Calculations on the Al2HfSc4(10-11) surface (R-3m) (film 4.1 angstroms in thickness) with r2SCAN+SOC yield a density of states within about 0.2 eV of the Fermi level of 1.761 states/eV per atom.
With rVV10, we obtain for a 2D sheet of Si2Te (Cmcm) (1 monolayer) a density of states within about 0.2 eV of the Fermi level of 0.139 states/eV per atom.
With PBEsol, we obtain for a film, in (10-11) orientation, of Sn4Ir3 (approximately 7 Å thick, with Pb on the outermost Sn sites) (remark: doubtful) a density of states within about 0.2 eV of the Fermi level of 0.517 states/eV per atom.
With rMS-RPBEl, we obtain for the (11-20) surface of Sr2NiCuP2 (P-6m2) (9.9 Å film) a density of states within about 0.2 eV of the Fermi level of 0.462 states/eV per atom.
Calculations on the In4Cu2Au(100) surface (C2/m) (film 10.7 angstroms in thickness) with HSE06 (remark: doubtful) yield a density of states within about 0.2 eV of the Fermi level of 0.369 states/eV per atom.
Calculations on the Al2Zn2Sm(100) surface (I4/mmm) (film 8.3 angstroms in thickness) with PBEsol (remark: not the ground state) yield a density of states within about 0.2 eV of the Fermi level of 2.429 states/eV per atom, a spin polarisation near the Fermi level of 78.75 % and a largest spin moment on one atom of 5.700 μB.
Calculations on the In2Ge(110) surface (Fm-3m) (film 4.8 angstroms in thickness) with r²SCAN (remark: doubtful) yield a density of states within about 0.2 eV of the Fermi level of 0.714 states/eV per atom.
With r²SCAN, we obtain for a film, in (100) orientation, of ZnAu5Sr (approximately 11 Å thick, with Pt on the outermost Au sites) (remark: doubtful) a density of states within about 0.2 eV of the Fermi level of 0.307 states/eV per atom.
With vdW-DF2, we obtain for CuSc3 (Immm) a density of states within about 0.2 eV of the Fermi level of 1.286 states/eV per atom and a mean Fermi velocity of 1.986 10⁵ m/s.
With r2SCAN+SOC, we obtain for the PtIr(001) surface (I41/amd) (film 15.5 angstroms in thickness) a density of states within about 0.2 eV of the Fermi level of 1.108 states/eV per atom.
Calculations on the VO2(100) surface (I4/m) (film 10.0 angstroms in thickness) with r²SCAN yield a density of states within about 0.2 eV of the Fermi level of 0.382 states/eV per atom, a spin polarisation near the Fermi level of 100 % and a largest spin moment on one atom of 1.061 μB.
Calculations on the (110) face of tetrataenite (NiFe) (film 8.7 angstroms in thickness) with LDA yield a density of states within about 0.2 eV of the Fermi level of 0.908 states/eV per atom, a spin polarisation near the Fermi level of -53.82 % and a largest spin moment on one atom of 2.905 μB.
Calculations on the NiPdCo4(11-20) surface (P-6m2) (film 6.3 angstroms in thickness) with PBEsol yield a density of states within about 0.2 eV of the Fermi level of 1.129 states/eV per atom, a spin polarisation near the Fermi level of -72.62 % and a largest spin moment on one atom of 1.963 μB.
Calculations on the Cu3Ag(100) surface (P4/nmm) (film 5.5 angstroms in thickness) with SG4 yield a density of states within about 0.2 eV of the Fermi level of 0.335 states/eV per atom.
Calculations on Ga3InN3As (Cm) with OFR2 yield a density of states within about 0.2 eV of the Fermi level of 0.060 states/eV per atom.
Calculations on the MoTiN(100) surface (P4/nmm) (film 4.6 angstroms in thickness) with MS1 yield a density of states within about 0.2 eV of the Fermi level of 0.846 states/eV per atom.